First-principles data

Formula	Case	Method	Remark	Minimum harmonic wavenumber among the band's modes [cm⁻¹]	Position of the band's highest-lying mode in the harmonic approximation [cm⁻¹]
(0001)-oriented α-Al2O3 with a bare surface	band of the torsion of CH3 bonded to Si (2 modes per cell) at the reacting site after the step SiMe3(NMe2) → SiMe3* + NMe2*, lateral cell size 1.4 nm²	r²SCAN+rVV10	such values missed their lab check in r2SCAN+rVV10; the product may have lower forms	314	320